Computed values

formula  space group  functional  remark  formation energy per atom [eV atom⁻¹]
TiNbSi2  Pmmm  SCAN  -  -0.45
NiMnSb  I-4m2  GGA-PBEsol  not the ground state  0.01
InAlSe3  R-3  WC  -  -0.70
TaHfCN  P3m1  GGA-PBEsol  -  -0.82
GeVCSn  Pmm2  optB86b-vdW  doubtful: it includes the strain energy of another functional's geometry  0.52
Ti10V3Ge  P63/mmc  GGA-PBE  -  -0.04
Sc3GaAl4N8  R-3m  GGA-PBEsol  doubtful: it includes the strain energy of another functional's geometry  -1.42
MnAl2B6  R-3m  r²SCAN  doubtful: it includes the strain energy of another functional's geometry  -0.10
WReS2Se2  P3m1  r2SCAN+D3(BJ)  -  -0.52
Hf2ZrC3  I4/mmm  PET-MAD-S 1.6 (machine-learned potential)  -  -1.10
Co2PtO4  Imma  GGA-PBE  not the ground state  -0.59
Fe2Co  Fmmm  optB86b-vdW  -  0.00
GaInAsSb  R3m  AM05  -  -0.18
K2OsCl5Br  I4mm  GGA-PBE  -  -1.15
Sr2LaNbO6  P4/mmm  SevenNet-0 (machine-learned potential)  -  -2.73
TaTi2PdSi4  Pmmm  GGA-PBEsol  -  -0.47